Calculated properties

When Pnma GeSe(001) on Pnma MoO3(100) is calculated with r²SCAN+rVV10, the work of interfacial separation is 0.33 J m-2, the minimum atom–atom distance between film and substrate is 2.73 angstrom and the interfacial dipole energy is -1.64 eV.
When Fm-3m LaSb(100) on P-4m2 AlInP2(001) [zincblende (100)] is calculated with r²SCAN+rVV10 (remark: this method failed a lab check: work of separation), the work of interfacial separation is 0.84 J m-2.
When Fm-3m HfO2(111) on Fm-3m ZrO2(111) is calculated with r²SCAN+rVV10, the work of interfacial separation is 2.68 J m-2, the minimum atom–atom distance between film and substrate is 2.17 angstrom and the interfacial dipole energy is 0.21 eV.
We ran r²SCAN+rVV10 on P3_121 Te(10-10) on Pca2_1 HfO2(110) and found that its work of interfacial separation is 0.58 J m-2, its minimum atom–atom distance between film and substrate is 2.07 angstrom and its interfacial dipole energy is 0.34 eV.
When Pbam Y4C5(010) on C2/c Y2GeO5(20-1) is calculated with r²SCAN+rVV10 (remark: this method failed a lab check: work of separation), the work of interfacial separation is 1.70 J m-2.
When P2_1/m TiS3(101) on R-3m CdCN2(01-12) is calculated with r²SCAN+rVV10, the work of interfacial separation is 0.40 J m-2, the minimum atom–atom distance between film and substrate is 2.81 angstrom and the interfacial dipole energy is -0.24 eV.
We ran r²SCAN+rVV10 on P3_221 SiO2(01-11) on Fm-3m Mg2Sn(110) and found that its work of interfacial separation is 1.45 J m-2, its minimum atom–atom distance between film and substrate is 1.97 angstrom and its interfacial dipole energy is -0.17 eV.
We ran r²SCAN+rVV10 on Pnma NiGe(001) on Pca2_1 CoAsS(010) (remark: this method failed a lab check: work of separation) and found that its work of interfacial separation is 1.46 J m-2.
We ran r²SCAN+rVV10 on F-43m AlSb(110) on Pbam Pb3O4(100) and found that its work of interfacial separation is 1.60 J m-2, its minimum atom–atom distance between film and substrate is 1.73 angstrom and its interfacial dipole energy is -0.28 eV.
When the Al2O3(11−20) (corundum type)/Rh(111) interface is calculated with r²SCAN+rVV10 (remark: this method failed a lab check: a work of adhesion's change between two substrates), the work of separation (WoS) is 1.78 J m-2, the work of adhesion (limited to the metal's work of cohesion) is 1.78 J m-2 and the Young contact angle θ_Y is 110 degrees.
When Fd-3m Gd2Sn2O7(110) on Pm-3m K3OI(110) is calculated with r²SCAN+rVV10, the work of interfacial separation is 0.45 J m-2, the minimum atom–atom distance between film and substrate is 2.71 angstrom and the interfacial dipole energy is 1.93 eV.
When Fm-3m HfC(100) on Pnma GeSe(100) is calculated with r²SCAN+rVV10 (remark: this method failed a lab check: work of separation), the work of interfacial separation is 0.69 J m-2.